DFT results

CoAg2Cu3Sn6 in P3m1 by r²SCAN => R at 589 nm 69.48 %, n at 589 nm 2.549, 589 nm extinction coefficient 4.562, n at 193 nm 0.891, 193 nm extinction coefficient 1.947
ZrTaNb in P3m1, biaxial ε∥ = -1.2%, (0001) plane by r²SCAN => R at 589 nm 57.95 %, n at 589 nm 2.037, 589 nm extinction coefficient 3.187, n at 193 nm 1.036, 193 nm extinction coefficient 2.804
Pd12AuPb3 in P4/mmm by TASK => R at 589 nm 62.94 %, n at 589 nm 3.212, 589 nm extinction coefficient 4.114, n at 193 nm 1.186, 193 nm extinction coefficient 1.759
La2PdAs2 in P6_3/mmc by r2SCAN-L => R at 589 nm 37.83 %, n at 589 nm 3.357, 589 nm extinction coefficient 1.617, n at 193 nm 1.633, 193 nm extinction coefficient 2.145
titanium diboride (TiB2) in P6/mmm, fixed InB2 cell by GGA-PBEsol => R at 589 nm 52.25 %, n at 589 nm 2.893, 589 nm extinction coefficient 3.013, n at 193 nm 1.481, 193 nm extinction coefficient 2.389
magnesium indium selenide (MgIn2Se4) in I422, pressurized to 4 GPa by GGA-PBEsol => R at 589 nm 39.88 %, 589 nm extinction coefficient 0.796, n at 193 nm 1.659, 193 nm extinction coefficient 2.307
ThRhAs in P-43m by AM05 => R at 589 nm 50.89 %, n at 589 nm 3.144, 589 nm extinction coefficient 2.904, n at 193 nm 1.352, 193 nm extinction coefficient 2.227
Lu2IrCo in P4/mmm, pressurized to 2.5 GPa by GGA-PBEsol => R at 589 nm 48.96 %, n at 589 nm 2.373, 589 nm extinction coefficient 2.687, n at 193 nm 1.815, 193 nm extinction coefficient 2.401
NbCo2Ag in P4/mmm, P4/mmm atomic arrangement with 33% mixed pairs by GGA-PBEsol => R at 589 nm 62.67 %, n at 589 nm 3.149, 589 nm extinction coefficient 4.066, n at 193 nm 1.224, 193 nm extinction coefficient 2.357
Ta6GaSi in P-6m2 by MS2 => R at 589 nm 57.17 %, n at 589 nm 3.661, 589 nm extinction coefficient 3.531, n at 193 nm 1.852, 193 nm extinction coefficient 2.584
cubic potassium metaniobate, -0.5% axial strain in the [001] direction by HSE06+BSE => R at 589 nm 20.36 %, n at 589 nm 2.645 [experiment: unstrained KNbO3 (Amm2): refractive index = 2.33 (at 633 nm)]
FeCo5Al4 in P4/mmm, at 5 GPa by GGA-PBEsol => R at 589 nm 56.43 %, n at 193 nm 2.108, 193 nm extinction coefficient 2.077
zinc telluride (ZnTe) in P6_3/mmc, pressurized to 4 GPa by AM05 => R at 589 nm 33.92 %, n at 589 nm 3.730, 589 nm extinction coefficient 0.452, n at 193 nm 1.430, 193 nm extinction coefficient 2.062 [experiment: ZnTe (F-43m) at ambient pressure: refractive index = 3.1 (single crystal, at 590 nm)]
Mg2Al2O5 in P6_3/mmc by r²SCAN => R at 589 nm 6.938 %, n at 589 nm 1.715, 589 nm extinction coefficient 0.000, n at 193 nm 1.934, 193 nm extinction coefficient 0.250
MgGa2SnO6 in R3 by HSE06+BSE => R at 589 nm 11.83 %, n at 589 nm 2.048
Mg7MnO8 in P4/mmm, -0.5% axial strain in the [110] direction by HSE => R at 589 nm 6.146 %, n at 589 nm 1.659, 589 nm extinction coefficient 0.000, n at 193 nm 1.878, 193 nm extinction coefficient 0.033